When a Ga atom (bonded to 4 O; to 5 O without the defect; 2.15 Å from the defect) at an O vacancy (charge +2; the missing O was bonded to 3 Ga; nearest metals Ga at 2.0 Å, Ga at 2.1 Å, Ga at 2.7 Å, Ga at 2.7 Å and Zn at 3.2 Å) in amorphous ternary oxide containing gallium and zinc in a mole ratio of 5 to 1 is calculated with DFT (r2SCAN) (remark: such values missed their lab check; a learned potential made the glass), the C_Q(⁷¹Ga) is 14.2 MHz and the electric-field-gradient (EFG) asymmetry η is 0.49.